α-cristobalite SiO2(101) with 4.9 single silanols per nm², etch step (*O)3Hf(OH) + HF(g) → (*O)3HfF + H2O(g) (HF replacing OH; Hf in place of the reacting Si atom), 1.63 nm² cell
functional: r2SCAN+rVV10
remark: not checked against measurements; a lower adsorbed state, with the proton already passed, may exist
initial-state adsorption energy Ead (negative for binding): -0.78 eV

orthorhombic antipolar polymorph of HfO2 with Pbca symmetry, σij = 0 for all components
functional: r2SCAN meta-GGA
shortest pseudocubic lattice parameter: 5.006 Å
pseudocubic lattice parameter bpc, with apc ≤ bpc ≤ cpc: 5.062 Å
longest pseudocubic lattice parameter: 5.229 Å

the reaction Ti(CH3)* → Ti* + CH3* on Al-terminated Al3Ti(110)
functional: rev-vdW-DF2
remark: this method puts whole depositions too far uphill
surface reaction energy ΔE, each adsorbate in its own cell: 0.60 eV

the reaction Al(acac)(CH3)2* → Al(acac)(CH3)* + CH3* on Rh(211), acac: acetylacetonate
functional: optB88-vdW//rev-vdW-DF2
remark: this method puts whole depositions too far uphill
surface reaction energy ΔE, each adsorbate in its own cell: -1.13 eV

amorphous InGaZnO_x (In/Ga/Zn molar ratio 2/1/3), O atom (neighbours Zn at 1.93 Å (which has 4 O), Zn at 1.96 Å (4 O), Zn at 2.00 Å (4 O), In at 2.29 Å (5 O); 2.48 Å from the defect) at an O vacancy (charge +2; the missing O was bonded to 1 In, 1 Ga and 2 Zn; nearest metals Zn at 2.1 Å, Zn at 2.1 Å, In at 2.4 Å, Ga at 2.6 Å and In at 3.0 Å)
functional: LAK on r2SCAN geometries
remark: such values missed their lab check; a learned potential made the glass
¹⁷O quadrupole coupling constant (C_Q): -1.40 MHz
quadrupolar asymmetry parameter ηQ: 0.88

amorphous In-Ga-Zn oxide (In:Ga:Zn = 3:1:2), O atom (neighbours Ga at 1.95 Å (which has 5 O), In at 2.06 Å (5 O), In at 2.10 Å (6 O)), defect-free, quenched sample 1, 1 eV broadening, energy scale calibrated to ZnO's measured peak
functional: r2SCAN with a full core hole
remark: not checked against measurements; a learned potential made the glass
oxygen K-edge photoabsorption cross section at peak 1 of 2: 0.99 Mb
X-ray absorption cross-section σ at the 2nd of 2 O K-edge peaks: 0.69 Mb

C54 titanium disilicide, vacancy-Nb pair (V_Ti–Nb_Ti), minimum-energy geometry along the jump path
functional: r2SCAN meta-GGA
remark: a rival form or path lies close; not checked against measurements
relaxation volume: -1.7 Å3

a-Ta2O5 (4.7 OH/nm²), MoO2Cl2 adsorbed on a full inhibitor layer of (dimethylamino)trimethylsilane (bound by SiMe3(NMe2) + H* → SiC3H9* + C2H7N; 3.9 per nm²), less one molecule per cell,, 1.27 nm² periodic slab model
functional: transition-state theory on optB88-vdW//r2SCAN+rVV10
remark: not checked against measurements; one patch of a glass that a learned potential made; the slab has a lower form; with estimated vibrations
Arrhenius activation energy Ea,des for desorption of the intact molecule, T = 400 °C: 0.80 eV
common logarithm of k_des in s⁻¹ for the molecularly adsorbed species leaving intact at 250 °C: 9.7
common logarithm of k_des in s⁻¹ for the molecularly adsorbed species leaving intact at 400 °C: 11.5
common logarithm of k_des in s⁻¹ for the molecularly adsorbed species leaving intact at 550 °C: 12.5

free-standing (-111) slab of monoclinic (P21/c) ZrO2 with 6 cation layers, bare, defects per 44 Å²: 2 Y on Zr and 1 V_O, dopant position: cation layer 2 (surface = 1)
functional: one-shot HSE06 on r2SCAN+rVV10 orbitals and geometries
remark: the same calculation in r2SCAN+rVV10 missed its lab check
energy change on moving Y from the middle of the film to this layer (negative if favorable): -0.249 eV per Y

reaction Ru(Me-amd)(CO)* → Ru(Me-amd)* + CO* on Al-terminated RuAl(100), Me-amd: N,N'-dimethylacetamidinate
functional: harmonic transition-state theory on optB88-vdW//rev-vdW-DF2
remark: the same calculation in rev-vdW-DF2 missed its lab check on barriers
log10(kf/s⁻¹) at 200 °C: -9.3
log10(kf/s⁻¹) at 300 °C: -5.1
log10(kf/s⁻¹) at 400 °C: -2.2
log10 of the reverse rate constant in s⁻¹ at 300 °C, per site at unit coverages: 12.4

[VOCl(H2O)4]⁺ dissolved in water, distorted Oh, 2S+1 = 2
functional: B3LYP-D4/C-PCM with no outer waters
highest harmonic frequency: 3831 cm⁻¹

beta-silicon nitride, substitutional B impurity at the N site, 2c site, 3-fold coordinated by silicon, average site–Si distance 1.73 Å
functional: DD-RSH-CAM
transition level ε(-1/-2) measured from the VBM: 5.55 eV
transition level ε(-1/-2) measured down from the CBM: 1.33 eV